Calculated properties

DFT (r2SCAN) gives KLi5P2 (space group R-3m) an energy of formation of -0.67 eV/atom.

r2SCAN+D4 gives NH₃SO₂ (space group C2, monoclinic) an energy of formation of -0.72 eV/atom.

DFT (r2SCAN) gives Rb₄Au₄CdTl (space group C2/m, monoclinic) an energy of formation of -0.21 eV/atom.

r2SCAN+rVV10 predicts that Rb₂LiInI₆ (space group R3̄, rhombohedral) has an energy of formation of -1.19 eV/atom.

DFT (r2SCAN) gives SmThN₂ (space group R3̄m, rhombohedral) an energy of formation of -1.76 eV/atom.

DFT (r2SCAN) predicts that LaCo₂Ni₃ (space group Cmmm, orthorhombic) has an energy of formation of -0.07 eV/atom.

DFT (r2SCAN) predicts that LiTaN₂ (space group R3̄m, rhombohedral) has an energy of formation of -1.23 eV/atom.

r2SCAN+U predicts that Sr₂FeO₃Cl (space group P4/nmm, tetragonal) has an energy of formation of -2.65 eV/atom.

r2SCAN+rVV10 gives Ra2BaCl6 (space group P-62m) an energy of formation of -2.99 eV/atom.

DFT (r2SCAN) gives GdNiIr₄ (space group Cmmm, orthorhombic) an energy of formation of -0.37 eV/atom.

DFT (r2SCAN) predicts that Y₂AuIn (space group Fm3̄m, cubic) has an energy of formation of -0.73 eV/atom.

r2SCANh predicts that Na₃AlP₂ (space group Ibam, orthorhombic) has an energy of formation of -0.67 eV/atom.